First-principles data

crystal & method & remark & result \\
\hline
Si-terminated tetragonal MoSi2(112) with one Mo atom 3.1 Å below the surface replaced by Sb & rev-vdW-DF2 & metastable, as a structure with a displaced host atom lies lower & height of Sb above the clean surface's top atoms -2.64 Å; displacement of Sb from the lattice site 0.44 Å; distance from Sb to the nearest Si 2.74 Å; distance from Sb to the nearest Mo 2.91 Å; Bader charge of Sb 0.15 e; largest displacement of a host atom 1.12 Å \\
single antimony solute atom on a substitutional site 4.1 Å below the (111) surface of copper & rev-vdW-DF2 & - & height of Sb above the clean surface's top atoms -4.09 Å; displacement of Sb from the lattice site 0.06 Å; distance from Sb to the nearest Cu 2.62 Å; Bader charge of Sb 0.17 e; largest displacement of a host atom 0.16 Å \\
single antimony solute atom on a substitutional site 3.7 Å below the (100) surface of rhodium & rev-vdW-DF2 & - & height of Sb above the clean surface's top atoms -3.71 Å; displacement of Sb from the lattice site 0.02 Å; distance from Sb to the nearest Rh 2.74 Å; Bader charge of Sb 0.70 e; largest displacement of a host atom 0.09 Å \\